DFT results

vdW-DF2 predicts that MnAl$_2$Ga [P4$_2$/mnm] (remark: doubtful: it includes the strain energy of another functional's geometry) has an E$_{form}$ of -0.1 eV/atom.